amorphous SiO2 with 4.1 OH per nm², reaction [C2H3O2]* + Hf(NMe2)4 → NMe2* + [C2H3O2]Hf(NMe2)3 (Hf(NMe2)4 = tetrakis(dimethylamido)hafnium) at a full inhibitor layer of acetic acid (bound by AcOH + OH* → C2H3O2* + H2O; 3.4 per nm²), 1.45 nm² cell, gas at 10 Pa | transition-state theory on optB88-vdW//r²SCAN+rVV10 (remark: not checked against measurements; from a constrained structure, not a true saddle; one patch of a glass that a learned potential made; the slab has a lower form; with estimated vibrations) | log10 of net reaction events per site per second at 150 °C, disregarding competing reactions 4.1 | log10 of net reaction events per site per second at 250 °C, disregarding competing reactions 3.7 | log10 of net reaction events per site per second at 350 °C, disregarding competing reactions 2.5
hydroxylated monoclinic ZrO2(-111), with 4.5 bridging OH per nm², reaction MoOCl4 → MoOCl3* + Cl*, 1.33 nm² cell, gas at 10 Pa | transition-state theory on rev-vdW-DF2//r²SCAN+rVV10 (remark: this method missed its lab check on sticking probabilities; includes a rearrangement of the surface; other bonds change too; the product can fall back, so it assumes a further step that takes 1 s; with estimated vibrations) | log10 of net reaction events per site per second at 150 °C, disregarding competing reactions 2.0 | log10 of net reaction events per site per second at 250 °C, disregarding competing reactions 1.6 | log10 of net reaction events per site per second at 350 °C, disregarding competing reactions 1.3 | log10 of net reaction events per site per second at 450 °C, disregarding competing reactions 0.2
amorphous HfO2 film surface with an areal OH density of 6.7/nm², reaction C3H7O* → C3H6 + O* + H* at a full inhibitor layer of isopropanol (bound by iPrOH + OH* → C3H7O* + H2O; 5.0 per nm²), 1.19 nm² surface unit cell | transition-state theory on optB88-vdW//r²SCAN+rVV10 (remark: r2SCAN+rVV10 missed its lab check on layers' densities and losses; a lower path may exist; one patch of a glass that a learned potential made; the loss may only thin the layer; with estimated vibrations) | log10 of net reaction events per site per second at 150 °C, disregarding competing reactions -7.0 | log10 of net reaction events per site per second at 250 °C, disregarding competing reactions -3.1 | log10 of net reaction events per site per second at 350 °C, disregarding competing reactions -0.5 | log10 of net reaction events per site per second at 450 °C, disregarding competing reactions 1.4
bare (110) face of tungsten, reaction HfCp(NMe2)3 → C11H22HfN3* + H* (by C-H scission; HfCp(NMe2)3 = (cyclopentadienyl)tris(dimethylamido)hafnium) at a full inhibitor layer of pyrrole (bound by pyrrole → C4H4N* + ½ H2; 4.7 per nm²), surface cell area 1.48 nm², p = 10 Pa | transition-state theory on r²SCAN+rVV10 (remark: not checked against measurements; a product has no bond to the surface, and might desorb; assumes that the H is carried off; with estimated vibrations) | log10 of net reaction events per site per second at 150 °C, disregarding competing reactions -16.2 | log10 of net reaction events per site per second at 250 °C, disregarding competing reactions -14.5 | log10 of net reaction events per site per second at 350 °C, disregarding competing reactions -13.3